Calculations on an In atom (with a share of the trapped electrons; neighbours O at 2.12, 2.23, 2.26, 2.26 and 2.45 Å; nearest metal In at 3.04 Å; 2.0 Å from the defect) at an O vacancy (charge 0; the missing O was bonded to 2 In and 2 Zn; nearest metals In at 1.5 Å, In at 2.0 Å, Zn at 2.5 Å, Zn at 2.9 Å and Zn at 3.0 Å) in amorphous In-Zn oxide (In:Zn = 1:3) with r2SCAN (remark: a learned potential made the glass; includes a lasting rearrangement of the glass) yield a gain of s electrons in the atom's sphere (relative to the same atom without the defect) of 0.07.

Calculations on Al on Zn's site next to a vacancy of Zn in InGaZnO4 [P2/m] (with its cations ordered, net spin 1 μB at charge 0 and 0 μB at charge -1) with HSE06 (remark: one charge is never the lowest (negative U); such values missed their lab check) yield an emission width at 0 K (electron capture at charge 0) of 0.51 eV.

With rev-vdW-DF2//r²SCAN+rVV10, we obtain for the reaction Ca* + F* + Ga(NMe2)3(g) → Ca(NMe2)* + GaF(NMe2)2(g) at a top Ca atom (originally bonded to 7 F) on CaF₂ (111) (lateral cell area of 1.52 nm²) (remark: not checked against measurements) a reaction energy of the ligand's uptake of 1.50 eV.

With HSE06 (relaxed in HSE06), we obtain for hydrogen interstitial defect in amorphous In-Mg-Zn oxide of metal composition In:Mg:Zn = 3:1:2 (Fermi level at the conduction band edge, relative to ½H₂) (remark: a learned potential made the glass; not checked against measurements) a standard deviation over sites of the formation energy (charge +1) of 0.25 eV and a standard deviation over sites of the formation energy (charge -1, counting only the hydride at -1) of 0.32 eV.

With B3LYP-D4/C-PCM, we obtain for the second transition state of Ga-N bond breaking during aqueous etching of GaN with HBr (modeled by the GaCl₂(H₂O)-NH₂ cluster) (3 further explicit waters, etchant at 1 mol/L, its parts already together, a path on which the metal first binds the new group; at this point: Ga-N breaks and H transfer) a magnitude of the imaginary frequency of 187 cm-1.

Calculations on a near-interface H-decorated C_Si defect in the polar-face SiO₂/4H-SiC stack (distance from interface 2 6.4 Å, within 4H-SiC, (000-1) C-face in contact with SiO₂) with HSE06 (remark: one site in one model; the passivant doesn't stay bonded at the defect; this method missed its lab check) yield a transition level above valence band of 4H-SiC (+1/0) of 1.51 eV and a transition level above valence band of 4H-SiC (0/-1) of 2.65 eV.

Calculations on the recoil ejection of GeCl from the surface of p(2×2)-reconstructed Ge(100) slab (initially adsorbate-free, tilted dimers) with HCl added at an areal density of 3.1 nm⁻² (GeCl recoiling as a unit along the outward normal, bound to the surface by 3 Ge–Ge bonds, its Ge initially 2.03 Å below the uppermost atom, 1.28 nm² supercell at 0 K) with r²SCAN molecular dynamics (remark: not checked against measurements) yield an outward kinetic energy left to the GeCl once it has escaped (estimated after a recoil of 6.964 eV) of 0.38 eV and an outward kinetic energy left to the GeCl once it has escaped (estimated after a recoil of 7.439 eV) of 0.88 eV.

Calculations on the reaction cyclo[C(CH2CH3)(Si)CHCHCHCH]* → (EtCp)* + Si* on Co/Si-terminated CoSi2(110) with harmonic transition-state theory on optB88-vdW//rev-vdW-DF2 (remark: the same calculation in rev-vdW-DF2 missed its lab check on barriers) yield a log10 of the forward rate constant in s⁻¹ (200 °C) of 6.6, a log10 of the forward rate constant in s⁻¹ (300 °C) of 7.7, a log10 of the forward rate constant in s⁻¹ (400 °C) of 8.4 and a log10 of the backward rate constant in s⁻¹ (300 °C, per site at unit coverages) of 7.6.

With r²SCAN+rVV10, we obtain for Bi on Sb's site in rhombohedral Sb2Te3 [R-3m] a Bader charge of the Bi atom (defect charge 0) of 0.75 e.

With PW6B95-D3(BJ)//ωB97X-D3(BJ), we obtain for the pre-reactive complex for the protonolysis reaction Nb(OH)₂Cl₃ + H₂O → Nb(OH)₃Cl₂ + HCl in the gas phase (spin multiplicity 1) (remark: not checked against measurements) an enthalpy at 298 K relative to the separated reactants of -60.1 kJ/mol.

Calculations on an intermediate in the gas-phase ligand-exchange reaction HfCl₄ + BBr₃ → HfBrCl₃ + BBr₂Cl (singlet spin state, old bonds retained alongside the new) with ωB97X-D3(BJ) yield a B-Cl distance (bond that the reaction forms) of 1.87 Å and a B-Cl Mayer bond order (bond that the reaction forms) of 0.98.

With r²SCAN on HSE06 geometries, we obtain for a Nb–H defect pair (Nb_Zr–Hᵢ) in baddeleyite (ZrO₂) (charge +1, spin 1/2, about C1 symmetry, nucleus: Nb with 7 O at 2.05 to 2.21 Å and 1 H at 2.34 Å, part of the defect and with the most spin) (remark: not checked against measurements) a quadrupole coupling eQVzz/h of ⁹³Nb of -77.5 MHz.

With r2SCAN, we obtain for interstitial Rh (Rhᵢ) diffusion in Ta [Im-3m, no. 229] a Bader charge of Rh (in the lowest state) of -1.60 e, a magnetic moment of Rh (in the lowest state) of 0 μB, a relaxation volume (in the lowest state) of 22.6 Å³ and a shortest Rh-Ta distance (in the lowest state) of 2.30 Å.

Calculations on hexagonal AlN (layered, basal planes fixed flat) with site occupancies of 8.33% Si (cation) and 8.33% C (anion) (zero external stress, random alloy modelled by one Al₄₄Si₄C₄N₄₄ SQS) with HSE06 on r²SCAN+rVV10 geometries (remark: not checked against measurements) yield a highest filled level relative to the wurtzite phase's (aligned at the anions) of 0.73 eV and a lowest empty level relative to the wurtzite phase's (aligned at the anions) of 0.18 eV.

With r2SCAN, we obtain for the recoil ejection of F from the surface of initially bare cubic TaN(100), then modified (N replaced by 3 F: 1.3 per nm²) (PKA: outermost F with 1 F–Ta bond to the surface, direction: outward normal, cell: 0.77 nm², temperature: 0 K) (remark: not checked against measurements) a frozen-atom removal energy (to take neutral F far away with every atom frozen) of 6.12 eV.

Calculations on Au substituting for Ge (Au_Ge) in rutile GeO₂ [P4₂/mnm, no. 136] (charge -1, spin 1, about D2h symmetry, nucleus: Ge with 6 O at 1.84 to 1.91 Å, 3.44 Å from the atom with the most spin, mean of 4 alike) with DD-PBE0 on HSE06 geometries yield a quadrupole coupling eQVzz/h of ⁷³Ge of 11.1 MHz and a net spin on the atom (in its Voronoi cell) of 0.002 electrons.

Calculations on Cl substituting for C (Cl_C) in zinc-blende SiC (charge state +1) with PBEsol (partly with r²SCAN force constants) + T-matrix (remark: not checked against measurements; the defect's scattering is probably a little low; a charged defect's resonance can depend on the cell's size; from a small supercell, whose images affect the defect strongly) yield a lowest resonant phonon-scattering frequency (sharp or broad, from the scattering phase shifts) of 5.7 THz.

With RPBE on r²SCAN geometries, we obtain for In migration by the interstitial mechanism in V2N [P-31m] (remark: not checked against measurements) a migration barrier (within the (001) plane) of 2.20 eV, a upper bound on the migration barrier (in all three dimensions) of 2.97 eV and a solution energy at the highest saddle (against bulk In) of 9.70 eV.

Calculations on an As vacancy near the HfO₂/Ga-terminated GaAs(001) interface (interface 1 (HfO₂ on the upper cation-terminated (001) face of GaAs), 1.8 Å into GaAs, bonded to 4 Ga) with HSE06 (remark: one site in one model; a metastable level; the defect moves or rebonds away from this site; includes a wider rearrangement of the stack; not converged with the cell's size; this method missed its lab check) yield a transition level above valence band of GaAs (-2/-3) of 0.52 eV, a transition level below conduction band of GaAs (-2/-3) of 0.72 eV, a transition level above valence band of amorphous HfO2 (-2/-3) of 2.70 eV and a transition level below conduction band of amorphous HfO2 (-2/-3) of 2.86 eV.

With r²SCAN+rVV10, we obtain for the reaction O-Si(SiCl3)Cl2* + H2O → O-SiCl2(OH)* + SiHCl3 (co-reactant's ligand exchange; following O-H* + Si2Cl6 → O-Si(SiCl3)Cl2* + HCl; the grafted Si is bonded to one O of the surface; SiCl3 = trichlorosilyl) on OH-terminated α-cristobalite SiO₂(101) with 4.9 OH nm⁻² as single silanols (periodic cell with a 1.63 nm² cross section) (remark: not checked against measurements) an adsorption energy before reaction (negative if bound) of -0.69 eV and a reaction energy (from the separated reactants to the separated products, at the best site found) of -1.30 eV.

Calculations on an Al–La defect pair (Al_Zr–La_Hf) in HfZrO₄ [Pc, no. 7] (polar orthorhombic phase, Hf and Zr in alternate (001) planes, charge -1, spin 1/2, about C1 symmetry, nucleus: O with 2 Hf at 2.04 to 2.14 Å and 1 Zr at 2.16 Å, 4.6 Å from the atom with the most spin) with r²SCAN on HSE06 geometries (remark: this charge is never the stable one; in a test radical the isotropic part was over 25% off the all-electron value) yield an isotropic ¹⁷O hyperfine coupling a of -6.68 MHz and an axial ¹⁷O hyperfine coupling b (A∥ = a + 2b) of -6.20 MHz.

Calculations on a Zn atom (bonded to 4 O; 3.62 Å from the defect) at interstitial H (charge -1; as a hydroxyl; nearest metals Zn at 2.5 Å, Zn at 2.5 Å, Zn at 2.7 Å, Ga at 2.8 Å and In at 3.1 Å) in amorphous 1:1:2 indium-gallium-zinc oxide with LAK on r²SCAN geometries (remark: such values missed their lab check; a learned potential made the glass; it may ionize in a larger cell; metals trap two of the electrons, and in HSE06 such forms are almost never as stable as charge +1; includes a lasting rearrangement of the glass) yield a quadrupole coupling C_Q of ⁶⁷Zn of 20.1 MHz.

Calculations on the Co monomer on Cu(111) with a quarter of the first-layer atoms replaced by Ga with transition-state theory on PBEsol with r²SCAN+rVV10's prefactor (remark: not checked against measurements; the added element's arrangement is assumed; only a scale, as the barrier is under 3 kT) yield a rate per path of hopping in the easiest direction (25 °C) of 2.4e+11 s⁻¹, a rate per path of hopping in the easiest direction (100 °C) of 3.7e+11 s⁻¹, a rate per path of hopping in the easiest direction (250 °C) of 6.1e+11 s⁻¹ and a rate per path of hopping in the easiest direction (400 °C) of 7.9e+11 s⁻¹.

With G0W0@ωB97X-D3(BJ)//ωB97X-D3(BJ), we obtain for gaseous Hf(MeCp)(NMe2)2 (name: bis(dimethylamido)(methylcyclopentadienyl)hafnium) (remark: not checked against measurements) a binding energy of occupied level 1 (counted from the highest, with levels of like energy grouped) of 5.4 eV, a binding energy of occupied level 2 (counted from the highest, with levels of like energy grouped) of 7.8 eV, a binding energy of occupied level 3 (counted from the highest, with levels of like energy grouped) of 8.2 eV, a binding energy of occupied level 4 (counted from the highest, with levels of like energy grouped) of 8.6 eV, a binding energy of occupied level 5 (counted from the highest, with levels of like energy grouped) of 8.9 eV and a binding energy of occupied level 6 (counted from the highest, with levels of like energy grouped) of 10.9 eV.

With B3LYP-D4/C-PCM, we obtain for the first transition state in the aqueous cleavage of the Si-Si bond of SiF-Si at a corner of a ten-atom cage cut from silicon and capped with H, as on a (111) face (a cluster model of silicon) by HF with H3O⁺ (3 further explicit waters, etchant at 1 mol/L, its parts already together, associative path; at this point: Si-F forms and H transfer) a Si-Si distance (bond to the leaving group) of 2.434 Å, a magnitude of the imaginary frequency of 100 cm-1, a Si-F distance (forming bond) of 2.002 Å and an angle between the forming bond and the bond to the leaving group of 171 degrees.

Calculations on Si(OH)₃-SiF₃ in an aqueous medium (prior to attack on the bond marked by the dash) with B3LYP-D4/C-PCM yield a Si-Si distance (bond to the leaving group) of 2.335 Å.

Calculations on an O vacancy with added H near the interface of orthorhombic HfO2(100) on amorphous SiO2 (0.3 Å into the orthorhombic HfO2 from interface 1) with HISS (remark: one site in one model; the passivant doesn't stay bonded at the defect; its depth differs with its charge; not checked against measurements) yield a binding energy (positive if bound) relative to a free H atom (charge +2 before and after) of 0.85 eV, a binding energy (positive if bound) relative to a free H atom (charge 0 before and after) of 1.64 eV, a binding energy (positive if bound) relative to a free H atom (Fermi level at the VBM of orthorhombic HfO2) of 6.54 eV and a binding energy (positive if bound) relative to a free H atom (Fermi level at mid-gap of orthorhombic HfO2) of 3.08 eV.

With collision theory for hard spheres 5 Å across, we obtain for TiI₄ + SiHCl → Ti(SiHClI)I₃ (insertion, gas phase) (remark: not checked against measurements; no saddle was found, and the real rate may be far lower; one step's saddle wasn't found in DFT; may be far slower at low pressure; a second search found a slower path, over a saddle) a log10 of an upper bound on the rate constant in cm³ molecule⁻¹ s⁻¹ (100 °C, high-pressure limit) of -9.5, a log10 of an upper bound on the rate constant in cm³ molecule⁻¹ s⁻¹ (200 °C, high-pressure limit) of -9.5, a log10 of an upper bound on the rate constant in cm³ molecule⁻¹ s⁻¹ (300 °C, high-pressure limit) of -9.4 and a log10 of an upper bound on the rate constant in cm³ molecule⁻¹ s⁻¹ (400 °C, high-pressure limit) of -9.4.

Calculations on initially clean MgO(100) after S-for-O substitution at 11.4 nm⁻² (lateral cell area of 1.41 nm²) with rev-vdW-DF2//r²SCAN+rVV10 (remark: a rebuilt layer, which a real surface needn't reach; the slab may be too thin) yield a shift of the vacuum level from the unmodified surface (against the potential deep in the slab) of 2.21 eV.

With rev-vdW-DF2, we obtain for adsorbed Si₂Cl₆ on a NiSi(111) surface terminated by nickel and silicon and already carrying 1.9 acetylacetonate ligands per square nanometer (1.54 nm² cell, acac: acetylacetonate) a longest Cl-Si bond length within the adsorbate of 2.06 Å and a Si-Si bond length within the adsorbate of 2.34 Å.

With HSE06 on r²SCAN geometries, we obtain for InGaZnO₄:Ta (R3m, 11.1% substitution on the Zn site, [Ta] = 1.4×10²¹ cm⁻³) (Ga and Zn ordered into separate layers, periodic C1h impurity centers in the neutral charge state, lattice vectors from r2SCAN before doping, SOC off) (remark: not checked against measurements) a computed band gap of the undoped host of 2.995 eV.

Calculations on a C–O defect pair (C_N–O_N) in wurtzite AlN [P6₃mc, no. 186] (q = +1, S = 1/2, approximately C1 symmetry) with DD-PBE0 on HSE06 geometries yield a net spin on all the Al atoms of 0.14 electrons, a net spin on all the C atoms of 0.61 electrons, a net spin on all the N atoms of 0.25 electrons and a net spin on all the O atoms of 0.00 electrons.